Calculated properties

hydroxylated α-cristobalite SiO₂(101) (single silanols, 4.9 OH/nm²), band of the antisymmetric C-H stretch of CH3 bonded to Si (6 modes per cell) at the reacting site before the step O-SiMe3* + AlCl3 → O-AlCl2* + SiMe3Cl (earlier: SiMe3(NMe2) binds at O-H and loses NMe2 as HNMe2), 1.6 nm² supercell / DFT-PBEsol (remark: not checked against measurements) / infrared intensity per cell for polarization perpendicular to the surface 7.8 km/mol
bare Ir(111), band of the rock of CH3 bonded to Si (mixed with the antisymmetric Si-C stretch of CH3 bonded to Si; the 2nd highest in wavenumber of 3 such; 2 modes per cell) at the reacting site after the step SiHMe3 → SiMe3* + H*, 1.0 nm² cell / r2SCAN+rVV10 (remark: not checked against measurements; the product may have lower forms) / infrared intensity per cell for polarization perpendicular to the surface 0.1 km/mol
Ru(0001) + 1/4 ML O (hcp hollows, 2×2), band of the C-C stretch of CH3 bonded to C (2 modes per cell) at the reacting site after the step ZnEt2 → ZnEt* + Et*, 1.0 nm² supercell / r2SCAN+rVV10 (remark: not checked against measurements; the product may have lower forms) / infrared intensity per cell for polarization perpendicular to the surface 0.4 km/mol
β-Si₃N₄(0001) with 6.0 NH₂/nm² and 6.0 NH/nm², band of the rock of NH2 bonded to Si (mixed with the Si-N stretch of NH bonded to Hf and Si; the lower in wavenumber of 2 such; one mode per cell) at the reacting site after the step N-H* + HfCp(NMe2)3 → N-Hf(C5H5)(NMe2)2* + HNMe2, 1.5 nm² supercell / DFT-PBEsol (remark: not checked against measurements; the product may have lower forms; rough, from few k-points) / integrated IR absorption intensity per cell, summed over both in-plane polarisations 170 km/mol
clean 2×1-reconstructed Si(001) surface, band of the symmetric Si-H stretch of SiH2 bonded to Cl and Ge (one mode per cell) at the reacting site after the step SiH3Cl(g) → SiH2Cl* + H* (at neighbouring atoms of two dimers in one row (bare Si and bare Ge)), 2.4 nm² supercell / r2SCAN+rVV10 (remark: not checked against measurements; the product may have lower forms) / infrared intensity per cell for polarization perpendicular to the surface 15 km/mol
hydroxylated monoclinic HfO2(-111), with 2.3 terminal OH and 2.3 bridging OH per nm², band of the C-H stretch of CH bonded to two C and Ru (4 modes per cell) at the reacting site after the step O-H* + Ru(EtCp)(dmpd) → O-Ru(EtCp)* + Hdmpd (dmpd = 2,4-dimethylpentadienyl), 1.3 nm² cell / rev-vdW-DF2 (remark: not checked against measurements; the product may have lower forms) / infrared intensity per cell for polarization perpendicular to the surface 2.8 km/mol
hydroxylated α-Al2O3(0001), with 15.3 bridging OH per nm², band of the bend of OH bonded to two Al (mixed with the bend of CH bonded to two C; the 4th highest in wavenumber of 4 such; one mode per cell) at the reacting site after the step O-H* + Hf(MeCp)2Me(OMe) → O-Hf(MeCp)2(OMe)* + CH4, 1.4 nm² cell / rev-vdW-DF2 (remark: not checked against measurements; the product may have lower forms; less sure, as it couples to atoms that were held) / infrared intensity per cell for polarization perpendicular to the surface 1.8 km/mol
amorphous InGaZnO4 with 6.9 OH per nm², band of the scissor of SiH2 bonded to two O (one mode per cell) at the reacting site after the step O-H* + O-SiH2(NHtBu)* → (O)2SiH2* + tBuNH2 (earlier: SiH2(NHtBu)2 binds at O-H and loses NHtBu as tBuNH2), 1.2 nm² cell / DFT-PBEsol (remark: not checked against measurements; one small patch, and a learned potential made the glass; the product may have lower forms) / infrared intensity per cell for polarization perpendicular to the surface 69 km/mol